First-principles data

orthorhombic YCdInS4 (Imma, orthorhombic); r2SCAN meta-GGA; magnitude of the In quadrupole coupling constant: 27.9 MHz; highest pure quadrupole resonance frequency of indium: 4.61 MHz